crystal & space group & system & functional & remark & result & experiment \\
\hline
Al5Cu3Ir(010) surface & Imm2 & 6.5 Å film & PBE & doubtful: the k-mesh, or the interpolation on it, may be too coarse & D(E) averaged from about 0.2 eV below to about 0.2 eV above EF 0.335 states/eV per atom & - \\
pyrite iridium dioxide & - & - & SevenNet-0 (machine-learned potential) & - & formation enthalpy -0.71 eV atom⁻¹ & IrO2 (P42/mnm): formation enthalpy -250 kJ/mol, or -0.86 eV/atom \\
Heusler Ni2MnSb & Fm-3m & Li substituting for Ni, 6.25% Li & PBE & - & lattice constant a 6.076 angstrom; average nearest-neighbor distance at the 8-coordinate dopant site 2.672 angstrom; per-atom volume change ΔV/V0 0.540 % & - \\
Sn3Ge3Si4 & Cm & neutral Sn vacancy (next to 3 Ge and 1 Si), 30-atom cell, from the pure elements & PBEsol & doubtful & E_form 1.86 eV & - \\
ZnMg & Pmma & - & PBE & - & B0 49 GPa & - \\
HgCd2S2Se(11-20) surface & P3m1 & 4.3 Å film & PBE & - & surface energy σ 0.19 J m⁻² & - \\
HfZrBa2O6 & P4/mmm & neutral Va_Ba, 30-atom cell, from the pure elements & MACE-MPA-0 (machine-learned potential) & - & E_form 7.84 eV & - \\
Ge3Si3N8 & C2 & neutral Ge_Si (site 2 of 2), 28-atom cell, from the pure elements & SevenNet-l3i5 (machine-learned potential) & - & E_form 2.26 eV & - \\
ScInN2 & P3m1 & Ti substituting for In, 11.1% Ti & PBEsol & - & lattice constant a 3.541 angstrom; lattice constant c 5.362 angstrom; average nearest-neighbor distance at the 4-coordinate dopant site 1.936 angstrom; per-atom volume change ΔV/V0 -1.211 % & - \\
SiC (carborundum) & P6_3/mmc & (11-20) surface plane, 5.7 Å film & PBEsol & doubtful & D(E) averaged from about 0.4 eV below to about 0.4 eV above EF 0.077 states/eV per atom & - \\
Sb2Te3 (antimony tritelluride) & - & Si_Sb in a sheet, 5.56% Si & PBE & doubtful & total magnetic moment per cell 0.500 μ_B; maximum local spin moment 0.057 μ_B & - \\
beta-trisilicon tetranitride(0001) surface & - & 4.4 Å film & PBE & - & surface energy σ 2.81 J m⁻² & Si3N4 (phase not stated): mean surface energy 1.8 J/m² (clean powder) \\